First-principles data

r2SCAN predicts that BaPdCu [P-6m2] (spin-orbit: if heavy) has a phonon-limited resistivity at room temperature along the most conductive direction (r2SCAN, with any spin-orbit correction) of 9.26 μΩ cm, a resistivity anisotropy ρ_max/ρ_min (r2SCAN, with any spin-orbit correction) of 2.92, a Ziman resistivity ρe-ph at T = 77 K (r²SCAN plus SOC correction, if any) of 2.40 μΩ cm, a temperature coefficient of the phonon-limited resistivity at room temperature (r2SCAN, with any spin-orbit correction) of 0.346 % per K, an electron transport relaxation time τtr at room temperature (Drude model, r2SCAN, incl. any SOC correction) of 24.1 fs and a plasma frequency (r2SCAN, with any SOC correction) of 4.14 eV.
r2SCAN gives Nb5TcNi2B6 [Cm] a phonon-limited resistivity at room temperature along the most conductive direction (r2SCAN, with any spin-orbit correction) of 48.73 μΩ cm.
r2SCAN gives Sc2TcAg [P4/mmm] (spin-orbit: if heavy) a phonon-limited resistivity at room temperature along the most conductive direction (r2SCAN, with any spin-orbit correction) of 8.80 μΩ cm, a resistivity anisotropy ρ_max/ρ_min (r2SCAN, with any spin-orbit correction) of 3.32, a Ziman resistivity ρe-ph at T = 77 K (r²SCAN plus SOC correction, if any) of 2.57 μΩ cm, a temperature coefficient of the phonon-limited resistivity at room temperature (r2SCAN, with any spin-orbit correction) of 0.363 % per K, an electron mean free time in the Drude model at room temperature of 15.3 fs and an unscreened plasma frequency ωp from the r²SCAN functional of 4.41 eV.
r2SCAN predicts that Nb3Be2Ge2 [Immm] (spin-orbit: if heavy) has a phonon-limited resistivity at room temperature along the most conductive direction (r2SCAN, with any spin-orbit correction) of 23.38 μΩ cm, a resistivity anisotropy ρ_max/ρ_min (r2SCAN, with any spin-orbit correction) of 1.18, a Ziman resistivity ρe-ph at T = 77 K (r²SCAN plus SOC correction, if any) of 3.11 μΩ cm, a temperature coefficient of the phonon-limited resistivity at room temperature (r2SCAN, with any spin-orbit correction) of 0.387 % per K, an electron transport relaxation time τtr at room temperature (Drude model, r2SCAN, incl. any SOC correction) of 12.6 fs and a plasma frequency (r2SCAN, with any SOC correction) of 3.92 eV.
r2SCAN predicts that ScRu4Si3 [R-3m] (spin-orbit: if heavy) has a phonon-limited resistivity at room temperature along the most conductive direction (r2SCAN, with any spin-orbit correction) of 10.08 μΩ cm, a resistivity anisotropy ρ_max/ρ_min (r2SCAN, with any spin-orbit correction) of 1.10, a Ziman resistivity ρe-ph at T = 77 K (r²SCAN plus SOC correction, if any) of 1.41 μΩ cm, a temperature coefficient of the phonon-limited resistivity at room temperature (r2SCAN, with any spin-orbit correction) of 0.382 % per K, an electron transport relaxation time τtr at room temperature (Drude model, r2SCAN, incl. any SOC correction) of 26.8 fs and a plasma frequency (r2SCAN, with any SOC correction) of 4.19 eV.
r2SCAN predicts that LaZn2Al2 [I4/mmm] (spin-orbit: if heavy) has a phonon-limited resistivity at room temperature along the most conductive direction (r2SCAN, with any spin-orbit correction) of 11.51 μΩ cm, a resistivity anisotropy ρ_max/ρ_min (r2SCAN, with any spin-orbit correction) of 1.99, a Ziman resistivity ρe-ph at T = 77 K (r²SCAN plus SOC correction, if any) of 2.13 μΩ cm, a temperature coefficient of the phonon-limited resistivity at room temperature (r2SCAN, with any spin-orbit correction) of 0.366 % per K, an electron transport relaxation time τtr at room temperature (Drude model, r2SCAN, incl. any SOC correction) of 15.3 fs and a plasma frequency (r2SCAN, with any SOC correction) of 4.81 eV.
r2SCAN gives Sc2B2Se [R-3m] (spin-orbit: if heavy) a phonon-limited resistivity at room temperature along the most conductive direction (r2SCAN, with any spin-orbit correction) of 24.00 μΩ cm, a resistivity anisotropy ρ_max/ρ_min (r2SCAN, with any spin-orbit correction) of 1.31, a phonon-limited electrical resistivity at 77 K from the Ziman formula of 1.20 μΩ cm, a temperature coefficient of the phonon-limited resistivity at room temperature (r2SCAN, with any spin-orbit correction) of 0.494 % per K, an electron transport relaxation time τtr at room temperature (Drude model, r2SCAN, incl. any SOC correction) of 15.8 fs and a plasma frequency (r2SCAN, with any SOC correction) of 3.45 eV.
r2SCAN gives Zr6C2ON2 [C2/m] (spin-orbit: if heavy) a phonon-limited resistivity at room temperature along the most conductive direction (r2SCAN, with any spin-orbit correction) of 25.87 μΩ cm, a resistivity anisotropy ρ_max/ρ_min (r2SCAN, with any spin-orbit correction) of 1.99, a Ziman resistivity ρe-ph at T = 77 K (r²SCAN plus SOC correction, if any) of 3.09 μΩ cm, a temperature coefficient of the phonon-limited resistivity at room temperature (r2SCAN, with any spin-orbit correction) of 0.441 % per K, an electron transport relaxation time τtr at room temperature (Drude model, r2SCAN, incl. any SOC correction) of 12.8 fs and an unscreened plasma frequency ωp from the r²SCAN functional of 3.22 eV.
r2SCAN predicts that Pd5Cu2In2 [P4_2/mnm] (spin-orbit: if heavy) has a phonon-limited resistivity at room temperature along the most conductive direction (r2SCAN, with any spin-orbit correction) of 5.03 μΩ cm, a resistivity anisotropy ρ_max/ρ_min (r2SCAN, with any spin-orbit correction) of 1.49, a Ziman resistivity ρe-ph at T = 77 K (r²SCAN plus SOC correction, if any) of 1.17 μΩ cm, a temperature coefficient of the phonon-limited resistivity at room temperature (r2SCAN, with any spin-orbit correction) of 0.352 % per K, an electron mean free time in the Drude model at room temperature of 26.7 fs and an unscreened plasma frequency ωp from the r²SCAN functional of 5.33 eV.
r2SCAN gives Ni3Ge [Pmmn] (spin-orbit: if heavy) a phonon-limited resistivity at room temperature along the most conductive direction (r2SCAN, with any spin-orbit correction) of 7.93 μΩ cm, a resistivity anisotropy ρ_max/ρ_min (r2SCAN, with any spin-orbit correction) of 1.42, a Ziman resistivity ρe-ph at T = 77 K (r²SCAN plus SOC correction, if any) of 1.29 μΩ cm, a temperature coefficient of the phonon-limited resistivity at room temperature (r2SCAN, with any spin-orbit correction) of 0.369 % per K, an electron mean free time in the Drude model at room temperature of 24.6 fs and an unscreened plasma frequency ωp from the r²SCAN functional of 4.64 eV.
r2SCAN predicts that LiCa4Ni3H12 [Im-3m] (spin-orbit: if heavy) has a phonon-limited resistivity at room temperature along the most conductive direction (r2SCAN, with any spin-orbit correction) of 9.44 μΩ cm, a resistivity anisotropy ρ_max/ρ_min (r2SCAN, with any spin-orbit correction) of 1.00, a Ziman resistivity ρe-ph at T = 77 K (r²SCAN plus SOC correction, if any) of 0.55 μΩ cm, a phonon-limited (1/ρ)(dρ/dT) at room temperature of 0.683 % per K, an electron transport relaxation time τtr at room temperature (Drude model, r2SCAN, incl. any SOC correction) of 32.8 fs and a plasma frequency (r2SCAN, with any SOC correction) of 3.97 eV.